DFT results

## Zn2P2S6 (R-3), at 300 K
r2SCAN+rVV10 results
frequency below which phonons contribute 50% of κL: 38 cm-1
frequency below which phonons contribute 90% of κL: 119 cm-1

## Ga1 Mg1 O4 V1 (P4122)
r2SCAN+U results
phonon cutoff frequency: 743 cm-1
ωLO,max at Γ: 741 cm-1
average phonon frequency: 403 cm-1
Debye temperature ΘD based on the mean phonon frequency ⟨ω⟩: 774 K
largest phonon band gap: 11 cm-1
vibrational zero-point energy: 75.0 meV atom⁻¹